Relaxed structures from a DFT study of an α-In2Se3-type monolayer of Ga2Te3

They can include metastable forms, forms that only their symmetry keeps from distorting, and reference structures, such as a clean host or a free molecule. Many lattices were held, and may come from another functional.

A free-standing sheet (2 Ga and 3 Te atoms), relaxed in r2SCAN+rVV10:
5
Lattice="3.5443 -2.0463 0 3.5443 2.0463 0 0 0 21" pbc="T T F"
Te 5.671 0 7.224
Ga 0.945 0 8.588
Te 3.308 0 10.5
Ga 5.671 0 12.412
Te 0.945 0 13.776

A free-standing sheet (2 Ga and 3 Te atoms), relaxed in r2SCAN+rVV10:
5
Lattice="3.5443 -2.0463 0 3.5443 2.0463 0 0 0 21" pbc="T T F"
Te 1.071 0.194 7.023
Ga 3.465 0.217 8.278
Te 2.526 -0.452 10.548
Ga 3.576 0.029 12.817
Te 5.903 0.013 14.072

A free-standing sheet (2 Ga and 3 Te atoms), relaxed in r2SCAN+rVV10:
5
Lattice="3.5443 -2.0463 0 3.5443 2.0463 0 0 0 21" pbc="T T F"
Te 6.926 0 7.014
Ga 2.201 0 8.256
Te 2.371 0 10.795
Ga 4.89 0 12.529
Te 0.152 0 13.906

A free-standing sheet (2 Ga and 3 Te atoms), relaxed in r2SCAN+rVV10:
5
Lattice="3.5443 -2.0463 0 3.5443 2.0463 0 0 0 21" pbc="T T F"
Te 2.835 0 7.062
Ga 5.198 0 8.301
Te 5.198 0 10.844
Ga 2.835 0 12.562
Te 0.473 0 13.938

A free-standing sheet (2 Ga and 3 Te atoms), relaxed in r2SCAN+rVV10 with the lattice free:
5
Lattice="3.4415 -1.9869 0 3.4415 1.9869 0 0 0 21" pbc="T T F"
Te 5.506 0 7.169
Ga 0.918 0 8.593
Te 3.212 0 10.5
Ga 5.506 0 12.407
Te 0.918 0 13.831

A free-standing sheet (2 Ga and 3 Te atoms), relaxed in r2SCAN+rVV10 with the lattice free:
5
Lattice="3.5715 -2.062 0 3.5806 2.0778 0 0 0 21" pbc="T T F"
Te 2.87 -1.218 6.989
Ga 1.647 0.869 8.226
Te 2.688 0.382 10.5
Ga 5.318 -1.022 12.774
Te 4.165 1.025 14.011

A free-standing sheet (2 Ga and 3 Te atoms), relaxed in r2SCAN+rVV10 with the lattice free:
5
Lattice="3.5804 -2.0276 0 3.5804 2.0276 0 0 0 21" pbc="T T F"
Te 6.839 0 7.016
Ga 2.05 0 8.256
Te 2.423 0 10.77
Ga 5.111 0 12.545
Te 0.286 0 13.913

A free-standing sheet (2 Ga and 3 Te atoms), relaxed in r2SCAN+rVV10 with the lattice free:
5
Lattice="3.5507 -2.05 0 3.5507 2.05 0 0 0 21" pbc="T T F"
Te 2.841 0 7.065
Ga 5.208 0 8.301
Te 5.208 0 10.844
Ga 2.841 0 12.561
Te 0.473 0 13.935

A free-standing sheet (2 Ga and 3 Te atoms), relaxed in r2SCAN+rVV10:
5
Lattice="3.5443 -2.0463 0 3.5443 2.0463 0 0 0 21" pbc="T T F"
Te 2.84 -1.216 6.975
Ga 1.623 0.846 8.231
Te 2.673 0.367 10.5
Ga 5.277 -1.01 12.769
Te 4.127 1.014 14.025

A free-standing sheet (2 Ga and 3 Te atoms), relaxed in r2SCAN with the lattice free:
5
Lattice="3.5633 -2.0573 0 3.5633 2.0573 0 0 0 21" pbc="T T F"
Te 0 0 7.089
Ga 2.376 0 8.325
Te 2.376 0 10.877
Ga 4.751 0 12.598
Te 0 0 13.973

A free-standing sheet (2 Ga and 3 Te atoms), relaxed in r2SCAN:
5
Lattice="3.5633 -2.0573 0 3.5633 2.0573 0 0 0 21" pbc="T T F"
Te 5.701 0 7.223
Ga 0.95 0 8.575
Te 3.326 0 10.5
Ga 5.701 0 12.425
Te 0.95 0 13.777

A free-standing sheet (2 Ga and 3 Te atoms), relaxed in r2SCAN:
5
Lattice="3.5633 -2.0573 0 3.5633 2.0573 0 0 0 21" pbc="T T F"
Te 1.089 0.171 7.015
Ga 3.495 0.194 8.262
Te 2.56 -0.443 10.546
Ga 3.572 0.047 12.834
Te 5.912 0.031 14.081

A free-standing sheet (2 Ga and 3 Te atoms), relaxed in r2SCAN:
5
Lattice="3.5633 -2.0573 0 3.5633 2.0573 0 0 0 21" pbc="T T F"
Te 6.946 0 7.014
Ga 2.195 0 8.25
Te 2.376 0 10.793
Ga 4.939 0 12.536
Te 0.172 0 13.907

A free-standing sheet (2 Ga and 3 Te atoms), relaxed in r2SCAN:
5
Lattice="3.5633 -2.0573 0 3.5633 2.0573 0 0 0 21" pbc="T T F"
Te 2.851 0 7.063
Ga 5.226 0 8.296
Te 5.226 0 10.844
Ga 2.851 0 12.567
Te 0.475 0 13.937

A free-standing sheet (2 Ga and 3 Te atoms), relaxed in r2SCAN with the lattice free:
5
Lattice="3.4583 -1.9967 0 3.4583 1.9967 0 0 0 21" pbc="T T F"
Te 5.533 0 7.165
Ga 0.922 0 8.581
Te 3.228 0 10.5
Ga 5.533 0 12.419
Te 0.922 0 13.835

A free-standing sheet (2 Ga and 3 Te atoms), relaxed in r2SCAN with the lattice free:
5
Lattice="3.5952 -2.0757 0 3.6031 2.0893 0 0 0 21" pbc="T T F"
Te 2.899 -1.219 6.983
Ga 1.667 0.878 8.211
Te 2.686 0.395 10.5
Ga 5.354 -1.04 12.789
Te 4.191 1.018 14.017

A free-standing sheet (2 Ga and 3 Te atoms), relaxed in r2SCAN with the lattice free:
5
Lattice="3.6055 -2.0365 0 3.6055 2.0365 0 0 0 21" pbc="T T F"
Te 6.879 0 7.014
Ga 2.057 0 8.246
Te 2.418 0 10.767
Ga 5.168 0 12.557
Te 0.303 0 13.916

A free-standing sheet (2 Ga and 3 Te atoms), relaxed in r2SCAN with the lattice free:
5
Lattice="3.5701 -2.0612 0 3.5701 2.0612 0 0 0 21" pbc="T T F"
Te 2.856 0 7.067
Ga 5.236 0 8.296
Te 5.236 0 10.845
Ga 2.856 0 12.566
Te 0.476 0 13.934

A free-standing sheet (2 Ga and 3 Te atoms), relaxed in r2SCAN:
5
Lattice="3.5633 -2.0573 0 3.5633 2.0573 0 0 0 21" pbc="T T F"
Te 2.874 -1.202 6.967
Ga 1.651 0.87 8.214
Te 2.666 0.381 10.5
Ga 5.298 -1.042 12.786
Te 4.141 0.992 14.033

A free-standing sheet (2 Ga and 3 Te atoms), relaxed in PBEsol with the lattice free:
5
Lattice="3.5288 -2.0374 0 3.5288 2.0374 0 0 0 21" pbc="T T F"
Te 0 0 7.084
Ga 2.353 0 8.338
Te 2.353 0 10.891
Ga 4.705 0 12.582
Te 0 0 13.967

A free-standing sheet (2 Ga and 3 Te atoms), relaxed in PBEsol:
5
Lattice="3.5288 -2.0374 0 3.5288 2.0374 0 0 0 21" pbc="T T F"
Te 5.646 0 7.243
Ga 0.941 0 8.629
Te 3.294 0 10.5
Ga 5.646 0 12.371
Te 0.941 0 13.757

A free-standing sheet (2 Ga and 3 Te atoms), relaxed in PBEsol:
5
Lattice="3.5288 -2.0374 0 3.5288 2.0374 0 0 0 21" pbc="T T F"
Te 0.287 -0.004 7.062
Ga 2.64 -0.005 8.314
Te 2.337 0.003 10.845
Ga 4.439 0.003 12.586
Te 6.765 0.003 13.958

A free-standing sheet (2 Ga and 3 Te atoms), relaxed in PBEsol:
5
Lattice="3.5288 -2.0374 0 3.5288 2.0374 0 0 0 21" pbc="T T F"
Te 6.983 0 7.011
Ga 2.278 0 8.265
Te 2.354 0 10.817
Ga 4.778 0 12.511
Te 0.074 0 13.896

A free-standing sheet (2 Ga and 3 Te atoms), relaxed in PBEsol:
5
Lattice="3.5288 -2.0374 0 3.5288 2.0374 0 0 0 21" pbc="T T F"
Te 2.823 0 7.065
Ga 5.176 0 8.315
Te 5.176 0 10.864
Ga 2.823 0 12.556
Te 0.471 0 13.935

A free-standing sheet (2 Ga and 3 Te atoms), relaxed in PBEsol with the lattice free:
5
Lattice="3.4103 -1.969 0 3.4103 1.969 0 0 0 21" pbc="T T F"
Te 5.457 0 7.165
Ga 0.909 0 8.619
Te 3.183 0 10.5
Ga 5.457 0 12.381
Te 0.909 0 13.835

A free-standing sheet (2 Ga and 3 Te atoms), relaxed in PBEsol with the lattice free:
5
Lattice="3.5424 -2.0452 0 3.5608 2.077 0 0 0 21" pbc="T T F"
Te 2.824 -1.221 7.012
Ga 1.613 0.861 8.26
Te 2.724 0.356 10.5
Ga 5.274 -0.98 12.74
Te 4.139 1.058 13.988

A free-standing sheet (2 Ga and 3 Te atoms), relaxed in PBEsol with the lattice free:
5
Lattice="3.5396 -2.031 0 3.5396 2.031 0 0 0 21" pbc="T T F"
Te 6.952 0 7.011
Ga 2.228 0 8.265
Te 2.372 0 10.813
Ga 4.846 0 12.514
Te 0.12 0 13.897

A free-standing sheet (2 Ga and 3 Te atoms), relaxed in PBEsol with the lattice free:
5
Lattice="3.5368 -2.042 0 3.5368 2.042 0 0 0 21" pbc="T T F"
Te 2.829 0 7.069
Ga 5.187 0 8.315
Te 5.187 0 10.865
Ga 2.829 0 12.554
Te 0.472 0 13.931

A free-standing sheet (2 Ga and 3 Te atoms), relaxed in PBEsol:
5
Lattice="3.5288 -2.0374 0 3.5288 2.0374 0 0 0 21" pbc="T T F"
Te 2.814 -1.211 6.998
Ga 1.599 0.846 8.264
Te 2.71 0.337 10.5
Ga 5.242 -0.993 12.736
Te 4.102 1.021 14.002

A free-standing sheet (2 Ga and 3 Te atoms), relaxed in LDA with the lattice free:
5
Lattice="3.4962 -2.0185 0 3.4962 2.0185 0 0 0 21" pbc="T T F"
Te 0 0 7.109
Ga 2.331 0 8.353
Te 2.331 0 10.886
Ga 4.662 0 12.568
Te 0 0 13.946

A free-standing sheet (2 Ga and 3 Te atoms), relaxed in LDA:
5
Lattice="3.4962 -2.0185 0 3.4962 2.0185 0 0 0 21" pbc="T T F"
Te 5.594 0 7.266
Ga 0.932 0 8.645
Te 3.263 0 10.5
Ga 5.594 0 12.355
Te 0.932 0 13.734

A free-standing sheet (2 Ga and 3 Te atoms), relaxed in LDA:
5
Lattice="3.4962 -2.0185 0 3.4962 2.0185 0 0 0 21" pbc="T T F"
Te 0.294 -0.001 7.086
Ga 2.624 -0.001 8.328
Te 2.313 0 10.838
Ga 4.39 0.002 12.569
Te 6.696 0.001 13.934

A free-standing sheet (2 Ga and 3 Te atoms), relaxed in LDA:
5
Lattice="3.4962 -2.0185 0 3.4962 2.0185 0 0 0 21" pbc="T T F"
Te 6.883 0 7.036
Ga 2.222 0 8.279
Te 2.334 0 10.81
Ga 4.769 0 12.499
Te 0.108 0 13.876

A free-standing sheet (2 Ga and 3 Te atoms), relaxed in LDA:
5
Lattice="3.4962 -2.0185 0 3.4962 2.0185 0 0 0 21" pbc="T T F"
Te 2.797 0 7.087
Ga 5.128 0 8.327
Te 5.128 0 10.857
Ga 2.797 0 12.54
Te 0.466 0 13.913

A free-standing sheet (2 Ga and 3 Te atoms), relaxed in LDA with the lattice free:
5
Lattice="3.3815 -1.9523 0 3.3815 1.9523 0 0 0 21" pbc="T T F"
Te 5.41 0 7.188
Ga 0.902 0 8.636
Te 3.156 0 10.5
Ga 5.41 0 12.364
Te 0.902 0 13.812

A free-standing sheet (2 Ga and 3 Te atoms), relaxed in LDA with the lattice free:
5
Lattice="3.4678 -2.0021 0 3.4366 1.9481 0 0 0 21" pbc="T T F"
Te 5.617 -0.053 7.195
Ga 1.003 -0.097 8.574
Te 2.872 0.177 10.5
Ga 5.643 -0.069 12.426
Te 0.976 -0.083 13.805

A free-standing sheet (2 Ga and 3 Te atoms), relaxed in LDA with the lattice free:
5
Lattice="3.506 -2.0242 0 3.5268 2.0602 0 0 0 21" pbc="T T F"
Te 2.787 -1.215 7.041
Ga 1.593 0.848 8.28
Te 2.705 0.35 10.5
Ga 5.224 -0.96 12.72
Te 4.101 1.061 13.959

A free-standing sheet (2 Ga and 3 Te atoms), relaxed in LDA with the lattice free:
5
Lattice="3.5095 -2.0103 0 3.5095 2.0103 0 0 0 21" pbc="T T F"
Te 6.847 0 7.036
Ga 2.162 0 8.28
Te 2.362 0 10.804
Ga 4.85 0 12.503
Te 0.157 0 13.878

A free-standing sheet (2 Ga and 3 Te atoms), relaxed in LDA with the lattice free:
5
Lattice="3.5042 -2.0231 0 3.5042 2.0231 0 0 0 21" pbc="T T F"
Te 2.803 0 7.092
Ga 5.139 0 8.328
Te 5.139 0 10.859
Ga 2.803 0 12.538
Te 0.467 0 13.908

A free-standing sheet (2 Ga and 3 Te atoms), relaxed in LDA:
5
Lattice="3.4962 -2.0185 0 3.4962 2.0185 0 0 0 21" pbc="T T F"
Te 2.781 -1.205 7.027
Ga 1.58 0.832 8.283
Te 2.691 0.33 10.5
Ga 5.197 -0.977 12.717
Te 4.066 1.02 13.973

A free-standing sheet (4 Ga and 6 Te atoms), loosely relaxed in r2SCAN+rVV10:
10
Lattice="3.5443 -2.0463 0 7.0885 4.0926 0 0 0 21" pbc="T T F"
Te 10.577 2.056 7.109
Te 7.371 0.36 7.309
Ga 2.453 0.284 7.486
Ga 4.128 2.345 9.852
Te 3.156 0.113 10.628
Te 6.682 2.649 10.632
Ga 2.907 0.391 13.138
Ga 6.456 2.389 13.19
Te 5.271 0.372 14.418
Te 8.834 2.416 14.388

A free-standing sheet (8 Ga and 12 Te atoms), loosely relaxed in r2SCAN+rVV10:
20
Lattice="7.0885 -4.0926 0 7.0885 4.0926 0 0 0 21" pbc="T T F"
Te 3.239 -1.495 6.457
Te 6.594 -3.665 6.699
Te 6.727 0.766 6.653
Te 10.61 -1.588 6.892
Ga 5.694 -1.401 7.518
Ga 9.097 0.501 7.525
Ga 1.887 0.512 7.575
Ga 11.075 -1.643 9.522
Te 5.493 -1.789 10.182
Te 2.386 0.378 10.195
Te 9.475 0.431 10.164
Ga 8.011 -1.655 10.822
Te 6.25 2.479 10.8
Ga 5.585 0.162 12.033
Te 7.574 -1.086 13.369
Ga 5.318 3.004 13.366
Te 3.786 0.952 13.671
Ga 8.936 1.1 13.744
Te 11.431 1.224 14.03
Te 7.661 3.115 14.541
